First-principles data

Task: estimate the PBE result for a substitutional P impurity at the Si site (site 8 of 8) in Si8C7Ge (Pm) (3.12% P).
Answer: density of states within about 0.4 eV of the Fermi level 0.121 states/eV per atom

Q: What does PBE+D3(BJ) give for a substitutional Br impurity at the Se site (site 5 of 7) in Ta2W2Se7Te (P3m1) (1 in 21)?
A: The density of states within about 0.4 eV of the Fermi level is 0.433 states/eV per atom.

Task: estimate the PBE result for diamond-cubic Ge (Fd-3m).
Answer: density of states within about 0.4 eV of the Fermi level 0.044 states/eV per atom and highest zone-centre vibration of the computed cell 276.4 cm⁻¹

Q: What does r²SCAN give for ordered Hf0.5Ti0.5Ge (Amm2) (remark: doubtful)?
A: The density of states within about 0.4 eV of the Fermi level is 0.444 states/eV per atom.

Task: estimate the PBE result for neutral antisite Cd on the Te sublattice in PbCdTe2 (R-3m) (28-atom cell).
Answer: density of states within about 0.4 eV of the Fermi level 0.248 states/eV per atom

Task: estimate the PBE+D3 result for a neutral Pb vacancy in beta-LiPb (Pm-3m) (32-atom cell).
Answer: density of states within about 0.4 eV of the Fermi level 0.358 states/eV per atom

Q: What does r²SCAN give for breithauptite (NiSb)?
A: The density of states within about 0.4 eV of the Fermi level is 0.482 states/eV per atom.

Q: What does PBEsol give for a neutral O interstitial in L12 NiPt3 (Pm-3m) (32-atom cell)?
A: The density of states within about 0.4 eV of the Fermi level is 1.413 states/eV per atom, the spin polarisation near the Fermi level is -25.65 % and the largest spin moment on one atom is 0.726 μB.

Task: estimate the PBE result for a substitutional Ge impurity at the Si site (site 3 of 4) in CoNi3Si4 (Pm) (1 in 16).
Answer: density of states within about 0.4 eV of the Fermi level 0.291 states/eV per atom

Task: estimate the rev-vdW-DF2 result for a neutral Mo interstitial in TaMoSe3Te (P3m1) (24-atom cell) (remark: doubtful: the average over energy may be far from the value at the Fermi level itself, and can even change the other way).
Answer: density of states within about 0.4 eV of the Fermi level 0.478 states/eV per atom

Task: estimate the PBE result for a substitutional Nb impurity at the Ti site in TiSi (Cmmm) (1 in 16).
Answer: density of states within about 0.4 eV of the Fermi level 0.638 states/eV per atom

Task: estimate the SCAN result for a substitutional N impurity at the C site in TaC (I4/mmm) (under -1.6% of biaxial strain in the (001) plane, 1 in 16).
Answer: density of states within about 0.4 eV of the Fermi level 0.272 states/eV per atom

Task: estimate the PBEsol result for a substitutional S impurity at the N site (site 3 of 5) in Nb3MoCrN5 (P3m1) (20% S).
Answer: density of states within about 0.4 eV of the Fermi level 0.563 states/eV per atom

Q: What does PBE give for a substitutional Ga impurity at the Fe site (site 1 of 2) in Fe3Co5Pt2 (P4/mmm) (16.7% Ga)?
A: The density of states within about 0.4 eV of the Fermi level is 0.861 states/eV per atom, the spin polarisation near the Fermi level is -53.73 %, the net spin moment of the cell is 31.96 μB and the largest spin moment on one atom is 2.787 μB.

Q: What does optB88-vdW give for CoNi2S4 (Fddd)?
A: The density of states within about 0.4 eV of the Fermi level is 0.503 states/eV per atom.

Q: What does PBE give for GeSiCSn (R3m) (under -2% of biaxial strain in the (0001) plane (on the ordered crystal's own axes))?
A: The density of states within about 0.4 eV of the Fermi level is 0.075 states/eV per atom.